compound	space group	system	method	remark	result
orthorhombic W2MoVTe8	Pmm2	Ga substitutional on W (site 1 of 2), sublattice concentration 1/4	PBEsol+DMFT	-	largest persistent d-electron local moment in the paramagnet 1.286 μB; maximum short-time (τ = 0) d-shell moment 2.200 μB
orthorhombic MnZnF4	Pnc2	neutral F-site vacancy (next to 1 Mn and 2 Zn), 24 atoms/cell	PBEsol+DMFT	not the ground state	largest persistent d-electron local moment in the paramagnet 4.923 μB; maximum short-time (τ = 0) d-shell moment 4.931 μB
rhombohedral Co4ZnGa3(10-10)	R-3m	slab thickness = 3.5 Å	PBEsol+DMFT	-	largest persistent d-electron local moment in the paramagnet 1.228 μB; maximum short-time (τ = 0) d-shell moment 1.700 μB; mass enhancement factor 2.745
MnRu5Al4	P4/mmm	neutral Mn-on-Al antisite (site 2 of 2), 40-atom cell	PBEsol+DMFT	-	largest persistent d-electron local moment in the paramagnet 2.805 μB; maximum short-time (τ = 0) d-shell moment 3.156 μB